Computed values

1. CaF₆Zn₂ (P3̄1m, #162), (112̄0) slab, terminated by 2 F over F: DFT-r2SCAN filled surface states above valence top 0.38 eV, tensile surface stress averaged over directions 0.6 N/m
2. As₄In₂SnZn (I4̄2m, #121), (101) slab, terminated by a half layer of Zn over As: r2SCAN+rVV10 filled surface states above valence top 0.17 eV, tensile surface stress averaged over directions 0.2 N/m